Simulation summary

Calculations on the reaction O-H* + Ru(acac)3 → O-Ru(acac)2* + Hacac (Ru(acac)3 = tris(acetylacetonato)ruthenium) at a full inhibitor layer of (dimethylamino)trimethylsilane (bound by SiMe3(NMe2) + H* → SiC3H9* + C2H7N; 0.7 per nm²) on methylated amorphous SiO₂ with 2.8 × 10¹⁴ Si-CH₃/cm² and 1.4 × 10¹⁴ OH/cm² (SiOCH model) (1.45 nm² periodic slab, gas held at 10 Pa) with transition-state theory on r2SCAN+rVV10 (remark: not checked against measurements; an unconfirmed saddle; crowded by its periodic images; one patch of a glass that a learned potential made; the separated products may be too high; the slab may have a lower form; with estimated vibrations) yield a log10 of the net rate per site in s⁻¹, ignoring competing reactions (150 °C) of -16.0, a log10 of the net rate per site in s⁻¹, ignoring competing reactions (250 °C) of -13.0 and a log10 of the net rate per site in s⁻¹, ignoring competing reactions (350 °C) of -11.1.